DFT results

GGA-PBE predicts that Zn2Sc2AlGaO8 (Pm) (remark: doubtful) has a hole effective mass (harmonic mean over directions) of 1.517 m_0. PET-MAD-S 1.6+D3(BJ) (machine-learned potential) predicts that ordered Ga₀.₈Al₀.₂As₀.₂P₀.₂Sb₀.₆ (Cm) (-1.5% uniaxial deformation along [001]) has a volume per atom of 25 Å^3/atom. PBE0@PBE gives InAl2P3 (I-4m2) (on the lattice of InAl2As3) a calculated lowest direct bandgap of 2.762 eV. GGA-PBE predicts that one-dimensional long-period superstructure PdCu3 (P4/mmm) (at 4.5 GPa) has an average DOS within approximately ±0.4 eV of the Fermi level of 0.291 states/eV per atom. r²SCAN predicts that Ni₃PtCo₃W (P4̄m2) (+1% uniaxial deformation along [110]) has an average strain perpendicular to the loading direction of -0.276 %. MACE-MPA-0 (machine-learned potential) predicts that Pt₃PdSiGe₃ (Pm) (remark: without LO-TO splitting) has an ω_max(Γ) of 323 cm^-1. WC predicts that SnTi (P6₃mc) has a volume per atom of 24 Å^3/atom. GGA-PBE gives Hf2Ti2AlN3 (P63/mmc) (-2% biaxial strain in the (0001) plane) a volume per atom of 12 Å^3/atom.